Simulation summary

Task: estimate the DD-PBE0 on HSE06 geometries result for a carbon-for-boron substitution paired with a magnesium-for-boron substitution (CB–MgB) in zinc-blende BN (charge -1, spin 1/2, about C1 symmetry, nucleus: N with 3 B at 1.49 to 1.50 Å, 2.09 Å from the atom with the most spin) (remark: this charge is never the stable one).
Answer: isotropic part of the nitrogen-14 hyperfine tensor 72.2 MHz, dipolar hyperfine coupling T of ¹⁴N (A∥ = A_iso + 2T) 9.95 MHz, CQ(¹⁴N) -1.67 MHz and integrated spin magnetization in the atom's Voronoi volume 0.178 electrons

Q: What does DD-PBE0 on HSE06 geometries give for a magnesium-for-silicon substitution paired with a titanium-for-silicon substitution (MgSi–TiSi) in β-Si3N4 [P63/m] (charge -1, spin 1/2, about C1 symmetry, nucleus: N with 2 Si at 1.74 Å and 1 Mg at 2.02 Å, with the most spin)?
A: The isotropic part of the nitrogen-14 hyperfine tensor is 23.1 MHz, the dipolar hyperfine coupling T of ¹⁴N (A∥ = A_iso + 2T) is 36.1 MHz, the CQ(¹⁴N) is 4.98 MHz and the integrated spin magnetization in the atom's Voronoi volume is 0.746 electrons.

Task: estimate the HSE06 result for a lithium-for-gallium substitution paired with fluorine at an interstitial site (Li_Ga–F_i) in wurtzite GaN (charge -2, spin 1/2, about Cs symmetry, nucleus: N with 4 Ga at 1.93 to 1.98 Å, 2.84 Å from the atom with the most spin, mean of 2 alike).
Answer: isotropic part of the nitrogen-14 hyperfine tensor 2.55 MHz, dipolar hyperfine coupling T of ¹⁴N (A∥ = A_iso + 2T) 1.18 MHz, CQ(¹⁴N) -0.44 MHz, η 0.24, integrated spin magnetization in the atom's Voronoi volume 0.017 electrons and s-orbital spin population in the atom's PAW sphere 0.001 electrons

Q: What does DD-PBE0 on HSE06 geometries give for interstitial nitrogen paired with interstitial nitrogen (N_i–N_i) in wurtzite AlN (charge -1, spin 1/2, about C1 symmetry, nucleus: N with 4 Al at 1.84 to 2.00 Å, 2.32 Å from the atom with the most spin)?
A: The isotropic part of the nitrogen-14 hyperfine tensor is 26.3 MHz, the dipolar hyperfine coupling T of ¹⁴N (A∥ = A_iso + 2T) is 5.22 MHz, the CQ(¹⁴N) is 0.59 MHz and the integrated spin magnetization in the atom's Voronoi volume is 0.101 electrons.

Task: estimate the PBEsol on HSE06 geometries result for In on Hf's site next to N on O's site in monoclinic HfO2 [P21/c] (charge +1, spin 1/2, on the O site with 3 Hf at a mean 2.08 Å, about C1 symmetry, nucleus: N with 1 O at 1.39 Å and 2 Hf at 2.14 to 2.25 Å, part of the defect and with the most spin).
Answer: isotropic part of the nitrogen-14 hyperfine tensor 21.6 MHz, dipolar hyperfine coupling T of ¹⁴N (A∥ = A_iso + 2T) 35.9 MHz, CQ(¹⁴N) -6.62 MHz and integrated spin magnetization in the atom's Voronoi volume 0.704 electrons

Task: estimate the HSE06 result for N on O's site next to Nb on Zr's site in monoclinic ZrO2 [P21/c] (charge -1, spin 1/2, on the O site with 4 Zr at a mean 2.21 Å, about C1 symmetry, nucleus: N with 1 Nb at 2.04 Å and 3 Zr at 2.14 to 2.21 Å, part of the defect, 2.04 Å from the atom with the most spin).
Answer: isotropic part of the nitrogen-14 hyperfine tensor -2.59 MHz, dipolar hyperfine coupling T of ¹⁴N (A∥ = A_iso + 2T) 0.73 MHz, CQ(¹⁴N) -0.74 MHz, η 0.80, integrated spin magnetization in the atom's Voronoi volume 0.009 electrons and s-orbital spin population in the atom's PAW sphere -0.001 electrons